With HSE06, we obtain for an Os-on-Mg substitution in periclase (magnesia) (charge -1, spin 1/2, about D4h symmetry, nucleus: Mg with 6 O at 2.07 to 2.16 Å, 2.94 Å from the atom with the most spin, mean of 8 alike) (remark: the isotropic part lacks core polarization) a smallest-magnitude principal value of the ²⁵Mg hyperfine tensor of -0.42 MHz, a magnesium-25 hyperfine interaction along the principal axis of second-strongest coupling of -0.48 MHz and a ²⁵Mg principal hyperfine coupling constant of largest magnitude of -0.97 MHz.

With r2SCAN, we obtain for Ni at the coincidence-site interface formed by joining Mo(110) to Ru(0001) (1.05 nm² of interface per solute atom, supercell with 15:16 surface cells, rotation angle 24.7°, in-plane strains in Ru of 3% and 0.9%) (remark: this method missed its lab check; an idealized interface, with no sites tried inside the Ru) a Rice-Wang strengthening energy per solute atom (positive = strengthening, negative = embrittling), solute remaining on the Mo surface of -0.01 eV and a W$_{sep}$(segregated) − W$_{sep}$(clean), solute on the Mo free surface of 0.00 J m-2.

With transition-state theory on HSE06-D3(BJ)//r2SCAN+rVV10, we obtain for the etch step (*O)SiF3 + *Si-F → *O-*Si + SiF4(g) (SiF4 leaving, with a neighbour's F; once the site has reacted with 1 HF) on α-quartz SiO2(0001) with 9.7 F per nm² (1.44 nm² cell) (remark: r2SCAN+rVV10 missed its lab check on barriers) a log₁₀ k at 25 °C (barrier crossing, k in s⁻¹) of -39.5, a log₁₀ k at 250 °C (barrier crossing, k in s⁻¹) of -17.6 and a log₁₀ k at 600 °C (barrier crossing, k in s⁻¹) of -5.9.

With HSE06, we obtain for Bi on Al's site in rhombohedral LaAlO3 (space group R-3c) (with the pure elements as reservoirs) (remark: not checked against measurements) an E$_{form}$ (E$_F$ at midgap) of 9.71 eV, a lowest-formation-energy charge state at midgap of 2 e, a charge-state +2 formation energy (E$_F$ at the VB maximum) of 4.24 eV and a charge-state 0 formation energy (E$_F$ at the VB maximum) of 10.16 eV.

With r2SCAN+rVV10, we obtain for an F atom (in F4W; bonded to W) of the adsorbed product of the step WF5* → WF4* + F* (earlier: WF6 dissociates at its bond to F) on pristine tungsten (110) substrate (areal coverage of 0.88 per square nanometer) (remark: the product may have lower forms) a length of the F–W bond of 1.85 Å and a height along the surface normal, measured from the adsorbate-free slab's topmost heavy atom of 3.2 Å.

With optB88-vdW//rev-vdW-DF2, we obtain for Ru(CO)$_5$(ads) on O-precovered Ru(0001) with an O areal density of 5.0 × 10^14 cm⁻² (slab area 1.59 × 10⁻¹⁴ cm² per cell) (remark: the same calculation in rev-vdW-DF2 missed its lab check on clean surfaces; a ligand is bound by another atom than usual; an adsorbed state may be short-lived) an E$_{ad}$ (negative = bound) of -3.41 eV.

With rev-vdW-DF2//r2SCAN+rVV10, we obtain for the reaction NH3 → NH2* + H* (dissociative adsorption) on anatase TiO$_2$(101), bare (simulation box cross-sectional area: 1.16 nm2) (remark: not checked against measurements) a ΔE$_{ads}$ of the pre-reaction complex (negative when bound) of -1.17 eV, a product energy relative to the isolated reactants of 0.04 eV and a reaction energy referenced to the separated reactants, for the most favourable site found of -0.03 eV.

Calculations on the reaction Ti(N(CH3)2)2Cl2* → Ti(CH3NCH2)(N(CH3)2)Cl2* + H* on Si-terminated C54-TiSi2(111) precovered with 8.8 Si per nm² (slab area 1.36 × 10⁻¹⁴ cm² per cell) with RPBE//rev-vdW-DF2 (remark: it binds differently on the clean surface) yield a transition-state destabilization relative to the clean surface, both energies referenced to the gas (positive = less stable) of 0.04 eV.

Calculations on the first transition state of Ge-Se bond breaking in the aqueous etching of GeSe by HF (modeled with the GeH$_2$(OH)-SeGeH$_3$ cluster) (3 further explicit waters, etchant at 1 mol/L, associative path; at this point: Ge-F forms and 2 H transfers) with B3LYP-D4/C-PCM yield a Ge–Se distance to the leaving group of 2.561 Å, an imaginary frequency magnitude of 546 1/cm, a r(Ge–F, forming) of 2.040 Å and a ∠(incoming group···central atom–leaving group) of 178 deg.

Calculations on the gas-phase reaction Hf(N(CH$_3$)$_2$)4 + CH$_3$ → Hf(CH$_3$NCH$_2$)(N(CH$_3$)$_2$)3 + CH$_4$ with ωB97M-V//ωB97X-D3(BJ) yield an Eckart κ(T) for the highest transition state at T = 100 °C of 4.5, an Eckart κ(T) for the highest transition state at T = 200 °C of 2.4, an Eckart κ(T) for the highest transition state at T = 300 °C of 1.8 and an Eckart κ(T) for the highest transition state at T = 400 °C of 1.5.

With TASK on r2SCAN geometries, we obtain for heavily tellurium-doped BP (F-43m, 1.3×10²¹ dopant atoms/cm³ on 3.12% of the phosphorus sites) (periodically doped with neutral impurities, r2SCAN cell parameters from before doping, excluding SOC) (remark: not checked against measurements) a number of free electrons donated by each dopant atom of 1.

Calculations on the oxidation by aqueous H$_2$SO$_5$ of the Si-Si bond at a (100)-like SiF$_2$-Si edge site of the H-terminated Si10 cage model of silicon (1 mol dm⁻³ preassociated etchant, 3 further water molecules treated explicitly, oxidation in more than one elementary step) with ωB97M-V/SMD//B3LYP-D4 (remark: this method missed its lab check; the change with temperature is unreliable) yield a Gibbs free energy barrier at 80 °C (largest rise from the reactants or any preceding minimum) of 93.5 kJ/mol, a decadic logarithm of the Eyring–Polanyi rate per bond in s⁻¹ at 80 °C with the pre-formed etchant complex at 1 mol dm⁻³ of -1.0, a Gibbs free energy barrier at 130 °C (largest rise from the reactants or any preceding minimum) of 104.0 kJ/mol and a decadic logarithm of the Eyring–Polanyi rate per bond in s⁻¹ at 130 °C with the pre-formed etchant complex at 1 mol dm⁻³ of -0.6.

With HSE06, we obtain for a pair made of a F interstitial defect and a Mg-on-Si substitution in 4H-silicon carbide (space group P6$_3$mc) (4H polytype, charge 0, spin 1/2, on the quasi-cubic site of Si, about Cs symmetry, nucleus: F with 1 C at 1.44 Å and 1 Mg at 1.79 Å, part of the defect, 2.38 Å from the atom with the most spin) (remark: in a test radical the isotropic part was over 25% off the all-electron value) an a$_{iso}$(¹⁹F) of 200 MHz and an anisotropic ¹⁹F hyperfine constant b (A∥ = a + 2b) of 28.7 MHz.

With PBEsol on r2SCAN geometries, we obtain for an Mg atom dissolved interstitially in amorphous Si$_4$O$_5$N$_2$ (energetically preferred site of each cell, arithmetic mean over cells) (remark: not checked against measurements; a learned potential made the glass) a trap level E$_t$ − E$_v$ (2+/0) of 1.58 eV.

Calculations on Zn migration by the vacancy mechanism in TiB2 (space group P6/mmm) (on Ti's site, paired with a vacancy of Ti) with RPBE on r2SCAN geometries (remark: the same calculation in r2SCAN missed its lab check; may not be converged with the cell's size; an upper bound) yield an extrinsic diffusion activation energy (fixed vacancy concentration) of 4.93 eV.

Calculations on H* on EtCp-precovered Ir(211) (1.6 EtCp/nm²) (slab area 1.82 × 10⁻¹⁴ cm² per cell) with RPBE//rev-vdW-DF2 (remark: the same calculation in rev-vdW-DF2 missed its lab check on clean surfaces) yield a formation energy E$_f$ with respect to gaseous H$_2$ of -0.64 eV.

Calculations on the reaction MoF6* → MoF5* + F* on Mo(321) precovered with 5.4 Al per nm² (1.11 nm² cell) with rev-vdW-DF2 (remark: this method missed its lab check on clean surfaces' barriers) yield an intrinsic activation energy of the surface step, from the adsorbed reactant of 0.02 eV and a TS energy vs. gas-phase reactant of -3.34 eV.

Calculations on the reaction CH2CHCHCH* → CHCHCHCH* + H* on Hf/N-terminated HfN(100) with optB88-vdW//rev-vdW-DF2 (remark: not checked against measurements) yield an energy of reaction with all species adsorbed separately of 0.09 eV.

Calculations on the band of the S-H stretch of weakly hydrogen-bonded SH bonded to Ge (one mode per cell) at the reacting site after the step S-H* + SiMe3(NMe2) → S-SiMe3* + HNMe2 on Ge(100)-2×1 saturated with one SH and one H per dimer (SH groups aligned on one side of the row) (computational cell 1.3 nm² in area) with PBEsol (remark: not checked against measurements; the product may have lower forms) yield an IR intensity per cell with the field normal to the surface of 3.2 km/mol.

Calculations on Si on Sn's site in free-standing monolayer SnS (puckered) with HSE06 (remark: the same atoms are lower as another defect; a lower bound, as the guest's own compounds aren't counted; not checked against measurements) yield a neutral defect formation energy (Sn-rich, Si from diamond-structure Si) of 0.79 eV and a neutral defect formation energy (S-rich, Si from diamond-structure Si) of -0.02 eV.

With HSE06 on r2SCAN geometries, we obtain for an O atom (bonded to 1 Ga and 3 Zn at 1.84 to 2.09 Å) (the lower in coupling of 2 such) in a-GaZnO (Ga:Zn = 1:2) (defect-free, melt-quenched sample 5) (remark: such values missed their lab check; a learned potential made the glass) a nuclear quadrupole coupling constant C_Q of ¹⁷O of -2.96 MHz.

With PBEsol, we obtain for an ordered alloy with O on 1 of 8 N sites in AlN (aluminum nitride) (space group P6$_3$mc) (wz-Al$_8$N$_7$O, charge-neutral, SG Cm, shear loading on (10$\bar{1}$0) along [$\bar{1}$2$\bar{1}$0], remaining stresses relaxed) (remark: may be of another magnetic state; the cell distorts with no load, and only one orientation of that was followed) a Cauchy shear stress at 1.4% shear strain of 1.50 GPa, a Cauchy shear stress at 3.5% shear strain of 3.73 GPa, a Cauchy shear stress at 7% shear strain of 7.22 GPa, a Cauchy shear stress at 10.5% shear strain of 10.3 GPa, a Cauchy shear stress at 14% shear strain of 12.6 GPa and a Cauchy shear stress at 17.5% shear strain of 14.0 GPa.

With RPBE//r2SCAN+rVV10, we obtain for the reaction Sb2(g) → Sb2* (adsorption of a growth species) on clean InP(001)-(2×4), heterodimer-terminated (simulation box cross-sectional area: 2.77 nm2) (remark: not checked against measurements; a bond of the slab itself opens) an adsorption energy (negative = exothermic) of -2.35 eV.

With r2SCAN+rVV10//rev-vdW-DF2, we obtain for AlI adsorbed on Al-terminated Ni2Al3(10-11) (remark: the same calculation in rev-vdW-DF2 missed its lab check on binding energies) a free energy of adsorption with harmonic vibrational contributions at 200 °C and 10 Pa of -1.48 eV, a free energy of adsorption with harmonic vibrational contributions at 300 °C and 10 Pa of -1.23 eV and a free energy of adsorption with harmonic vibrational contributions at 400 °C and 10 Pa of -0.99 eV.